Formula & Space group & System & Method & Remark & Result \\
\hline
Pb6OTe5 & C2/m & - & revPBE & doubtful: it includes the strain energy of another functional's geometry & heat of formation -0.4 eV/atom \\
LiScF4 & R-3m & - & PBEsol & - & volume 11 Å3/atom \\
Pb2ScTaS6 & C2/m & - & SevenNet-l3i5 (machine-learned potential) & - & wavenumber of the lowest-lying optical phonon at the Brillouin zone centre (negative if imaginary) -29.81 cm^-1 \\
Cd$_{2}$SSe & P3m1 & +0.75% uniaxial strain along [0001] & Stillinger-Weber (force field) & - & volume 26 Å3/atom \\